Cu(CH3C(O)CHC(CH2)O)(acac) adsorbed on Al/Cu-terminated θ-CuAl2(101), acac: acetylacetonate | rev-vdW-DF2 (remark: some starts fell apart, so it may be short-lived) | adsorbate Cu–C bond length: 2.27 angstrom | adsorbate Cu–O bond length: 2.19 angstrom
AsIn (space group F-43m), in shear on (001) along [110], other stresses relaxed | r2SCAN (remark: not checked against measurements) | γ_eng at τ_peak: 31.5 %
AB-type thermal Al3Sc ALD on Al/Sc-terminated Al3Sc(111) with ScCl3 as pulse A and AlH3(N(CH3)3) as pulse B, doses: 10 Pa for 2 s then 100 Pa for 10 s, with 5 s purges | a mean-field microkinetic model on rev-vdW-DF2 (worse than guessing on published processes) (remark: this model missed its lab check; saturation is unsure, as dense layers rebuild the surface; the cycles deposit an excess of the co-reactant's metal, off the film's composition, with solid AlN favoured; the co-reactant alone keeps depositing its own metal; not yet steady) | net number of Al atoms deposited per unit area per cycle at 400 °C: 2500 atoms/nm²
CH3CH(CH3)NCHCH3 adsorbed on Co/Si-terminated CoSi2(110) | detailed balance with unit sticking on r²SCAN+rVV10//rev-vdW-DF2 (remark: the same calculation in rev-vdW-DF2 missed its lab check on binding energies) | log10(kd/s⁻¹) for desorption at 200 °C: -0.6 | log10(kd/s⁻¹) for desorption at 300 °C: 2.7 | log10(kd/s⁻¹) for desorption at 400 °C: 5.1
gaseous InCl3(CO), name: carbonyltrichloroindium | G0W0@ωB97X-D3(BJ)//ωB97X-D3(BJ) (remark: not checked against measurements) | EB of occupied level 2 (numbered from the HOMO, degenerate levels grouped): 11.9 eV | EB of occupied level 3 (numbered from the HOMO, degenerate levels grouped): 12.2 eV | EB of occupied level 4 (numbered from the HOMO, degenerate levels grouped): 13.0 eV | EB of occupied level 5 (numbered from the HOMO, degenerate levels grouped): 14.6 eV | EB of occupied level 6 (numbered from the HOMO, degenerate levels grouped): 17.0 eV | EB of occupied level 7 (numbered from the HOMO, degenerate levels grouped): 18.5 eV
reaction Mo((CH3)3CN)2(N(CH3)2)2* → Mo(CH3C(CH2)(CH3)N)((CH3)3CN)(N(CH3)2)2* + H* on Si-terminated tetragonal MoSi2(112) precovered with 3.6 I per nm², 1.65 nm² cell | rev-vdW-DF2 (remark: this method missed its lab check on clean surfaces' barriers; the barrier may be too high, as the path starts above the reactants' lowest state; any barrier to entering the layer is left out) | transition-state energy referenced to the vapour-phase reactant: -0.64 eV
substitutional Cu on the Ru site at the RuAl(110)/Ti(0001) coincidence interface, one solute atom per 1.26 nm², matched at 10:18 surface cells, rotated by 5.3°, Ti strained by -2.2% and -4.2% | r2SCAN (remark: not checked against measurements; an idealized interface, with no sites tried inside the Ti) | segregation energy at the most stable site, relative to a substitutional site in bulk RuAl (negative = favorable segregation): 0.08 eV
alpha-quartz O2Si (space group P3221), C_O-Cu_i complex, net spin 1 μB at charge 0 and 0 μB at charge -1, in a metastable form at charge 0 | r2SCAN (remark: one vibration describes it poorly; such values missed their lab check) | Huang–Rhys factor in charge state 0, starting from the geometry of charge state -1: 30 | ħΩ (charge 0, 0/-1 configuration coordinate): 29 meV | Huang–Rhys factor in charge state -1, starting from the geometry of charge state 0: 34 | ħΩ (charge -1, 0/-1 configuration coordinate): 28 meV | FWHM at 0 K of the luminescence from electron capture by a centre of charge 0: 0.49 eV | luminescence band width at 0 K for capture of a hole by the defect with charge -1: 0.49 eV